DFT results

CF₂O* → CFO* + F* on Rh(100)
functional: RPBE//rev-vdW-DF2
remark: the reactant is unbound in this method, so this means little
activation energy (Ea) relative to the adsorbed reactant state: 0.14 eV